First-principles data

LAK gives neutral interstitial gallium in chalcopyrite CuGaSe2 (32-atom supercell, referenced to the pure elements) (remark: doubtful: it includes the strain energy of another functional's geometry) a defect formation energy of 4.0 eV.
AM05 gives a neutral cesium vacancy in CsBe2I5 in C2, No. 5 (32 atoms/cell) (remark: doubtful: the moment doesn't fit the electron count, so bands are partly filled on this k-mesh) a net spin moment of the cell of 0.862 μB and a largest spin moment on one atom of 0.070 μB.
vdW-DF-cx gives neutral antisite gallium on the bismuth sublattice in BiGaSnTe in R3m, No. 160 (28 atoms/cell) a density of states within about 0.4 eV of the Fermi level of 0.131 states/eV per atom.
PET-OMat-S (machine-learned potential) gives PdPtNi3GeSi3 in Pm, No. 6 a volume of 13 Å³ per atom.